Calculated properties

According to DFT (r2SCAN), He(i) in tungsten disilicide in I4/mmm (energetically preferred site, He with 4 neighboring Si) has a shortest He-Si distance of 1.89 Å and a distance of He from the nearest ideal Si site of 1.74 Å. At the r²SCAN+rVV10 level, the etch step *RuCl2 + *Cl → RuCl3(g) (the Ru is an adatom, and takes Cl from the terrace) on Cl-covered Ru(10-10) (1.1 Cl atoms per nm² on the terrace) (simulation cell with a 0.92 nm² cross-section parallel to the surface) (remark: not checked against measurements; its electronic state is in doubt; r2SCAN+rVV10's magnetism here may be an artefact) shows a reaction energy (to the adsorbed products, before desorption) of 0.35 eV. According to hybrid DFT (HSE06), Cl on O's site in amorphous Ga-Zn oxide (Ga:Zn = 1:1) (at an O site originally bonded to Ga at 1.85 Å, Ga at 1.89 Å, Zn at 1.97 Å, Fermi level at the conduction band minimum, against ½Cl2 and ½O2) (remark: a learned potential made the glass; not checked against measurements; one site in one model) has a formation energy (charge +1) of 2.39 eV. According to harmonic transition-state theory on r²SCAN+rVV10//rev-vdW-DF2, HI* → H* + I* on NiAl(110) (Al/Ni-terminated) with 7.5 I/nm² preadsorbed (0.94 nm² of surface per periodic cell) (remark: the same calculation in rev-vdW-DF2 missed its lab check on clean surfaces' barriers; the barrier may be too high, as the path starts above the reactants' lowest state; the layer rearranges into a higher form than its reference, and a lower one may exist) has a log10 of the forward rate constant in s⁻¹ (200 °C) of 6.1, a log10 of the forward rate constant in s⁻¹ (300 °C) of 7.2, a log10 of the forward rate constant in s⁻¹ (400 °C) of 8.0 and a log10 of the reaction probability per collision from the gas (300 °C, if the layer doesn't block it) of -4.9.